## PtAg5 (space group P4/mmm), (110) surface, 6.0 Å film
r2SCAN+SOC results
WF: 4.48 eV